Calculated properties

formula	system	method	remark	surface binding energy of the adsorbate, Eb (negative if bound) [eV]
MoBr₄ on Si-terminated tetragonal MoSi₂(112) with 16.9 preadsorbed Si atoms/nm²	1.24 nm² cell	RPBE//rev-vdW-DF2	the same calculation in rev-vdW-DF2 missed its lab check on clean surfaces; the surface itself rearranges; the layer rearranges into a lower form than its reference; an adsorbed state may be short-lived; the layer has a lower arrangement that the search missed	-1.12
HCHO on Ir(111) with 7.8 preadsorbed CO per nm²	1.03 nm² cell	optB88-vdW//rev-vdW-DF2	the same calculation in rev-vdW-DF2 missed its lab check on clean surfaces; the layer rearranges into a higher form than its reference, and a lower one may exist	-0.67